Calculated properties

decomposition of *I2 to 2 *I over tetragonal WSi2(112) with silicon termination by rev-vdW-DF2 (remark: this method missed its lab check; the saddle is mainly another motion than the bond's breaking) => activation energy (Ea) relative to the adsorbed reactant state 0.04 eV, apparent activation barrier, referenced to the gas-phase reactant -1.21 eV
reaction Al(EtCp)(CH3)2* → Al(EtCp)(CH3)* + CH3* on Al/Ni-terminated NiAl(110) by RPBE//rev-vdW-DF2 (remark: the reactant is unbound in this method, so this means little; the top lies below the separated reactants or products) => activation energy (Ea) relative to the adsorbed reactant state -0.23 eV
the reaction cyclo[C(CHCH)CHCHCHCH]* → cyclo[C(CHC)CHCHCHCH]* + H* on Mo(110) by r²SCAN+rVV10//rev-vdW-DF2 (remark: the same calculation in rev-vdW-DF2 missed its lab check) => activation energy (Ea) relative to the adsorbed reactant state 0.71 eV
reaction Ru(C6H6)(tmm)* → Ru(cyclo[CCHCHCHCHCH])(tmm)* + H* on Ru(0001), tmm: trimethylenemethane by rev-vdW-DF2 (remark: this method missed its lab check) => activation energy (Ea) relative to the adsorbed reactant state 0.70 eV, apparent activation barrier, referenced to the gas-phase reactant -1.04 eV
C2H2* → CHC* + H* step on the Si-terminated IrSi(011) slab (axes b < a < c) by optB88-vdW//rev-vdW-DF2 (remark: the same calculation in rev-vdW-DF2 missed its lab check) => activation energy (Ea) relative to the adsorbed reactant state 1.28 eV, apparent activation barrier, referenced to the gas-phase reactant -0.83 eV
RuCl* → Ru* + Cl* on Al-terminated RuAl(100) by RPBE//rev-vdW-DF2 => activation energy (Ea) relative to the adsorbed reactant state 0.64 eV
cyclo[CH2CH2CH2CH2CH](a) → cyclo[CH2CH2CH2CHCH](a) + H(a) step on an Al3Ti(110) slab with Al termination by r²SCAN+rVV10//rev-vdW-DF2 (remark: the same calculation in rev-vdW-DF2 missed its lab check) => activation energy (Ea) relative to the adsorbed reactant state 1.07 eV
elementary step CCHCHCCHCHCHCO* + * → CHCHCHCCHCHC* + CO* on Rh(211) by rev-vdW-DF2 (remark: this method missed its lab check) => activation energy (Ea) relative to the adsorbed reactant state 0.33 eV
the reaction CH3C(CH2)N* → CH2C(CH2)N* + H* on Si-terminated NiSi2(111) by RPBE//rev-vdW-DF2 => activation energy (Ea) relative to the adsorbed reactant state 1.11 eV
the reaction Al(CH3)2Cl* → Al(CH3)Cl* + CH3* on Al-terminated θ-CuAl2(001) by r²SCAN+rVV10//rev-vdW-DF2 (remark: the same calculation in rev-vdW-DF2 missed its lab check) => activation energy (Ea) relative to the adsorbed reactant state 0.31 eV, apparent activation barrier, referenced to the gas-phase reactant -1.14 eV
reaction Al(hfac)* → Al* + hfac* on Ir(111), hfac: hexafluoroacetylacetonate by r²SCAN+rVV10//rev-vdW-DF2 (remark: the same calculation in rev-vdW-DF2 missed its lab check) => activation energy (Ea) relative to the adsorbed reactant state 1.65 eV
reaction Ru(acac)2(CO)* → Ru(acac)2* + CO* on Ru/Si-terminated CsCl-type RuSi(110), acac: acetylacetonate by RPBE//rev-vdW-DF2 => activation energy (Ea) relative to the adsorbed reactant state 1.22 eV
the reaction Al(C2H5)I2* → AlI2* + C2H5* on Al/Sc-terminated Al3Sc(111) by r²SCAN+rVV10//rev-vdW-DF2 (remark: the same calculation in rev-vdW-DF2 missed its lab check) => activation energy (Ea) relative to the adsorbed reactant state 1.12 eV, apparent activation barrier, referenced to the gas-phase reactant -1.29 eV
the reaction CH3O* → CH3* + O* on Si-terminated CoSi2(111) by r²SCAN+rVV10//rev-vdW-DF2 (remark: the same calculation in rev-vdW-DF2 missed its lab check) => activation energy (Ea) relative to the adsorbed reactant state 1.97 eV
dissociation of adsorbed CH3C(C)CH3 into adsorbed CH3C(C)CH2 and H on Ni(111) by optB88-vdW//rev-vdW-DF2 (remark: the same calculation in rev-vdW-DF2 missed its lab check) => activation energy (Ea) relative to the adsorbed reactant state 0.91 eV
Cl atom transfer from adsorbed AlClF to the Al-terminated Al3Ta(110) surface, leaving AlF* by RPBE//rev-vdW-DF2 => activation energy (Ea) relative to the adsorbed reactant state 0.81 eV